CoNbRu5Ta [Immm, No. 71] (uniaxial strain ε = +3% along [100]) was studied in PBE, where its distance from tantalum to the furthest atom in its first coordination sphere equals 2.812 Å and its average Poisson strain equals -0.845 %. TaVP2 [C2] (-1% biaxial strain in the (001) plane) was studied in r2SCAN, where its distance from tantalum to the furthest atom in its first coordination sphere equals 2.559 Å and its strain perpendicular to the (001) plane equals 0.440 %. NbO5Ta [Pm, No. 6] (uniaxial strain ε = -1% along [100]) was studied in PBEsol, where its distance from tantalum to the furthest atom in its first coordination sphere equals 2.174 Å and its average Poisson strain equals 0.308 %. Within PBEsol, Ta2O5 (tantalum pentoxide) [Pmmn, No. 59] (-1% biaxial strain parallel to (100)) is found to have a distance from tantalum to the furthest atom in its first coordination sphere of 2.179 Å and a strain perpendicular to the (100) plane of 0.708 %.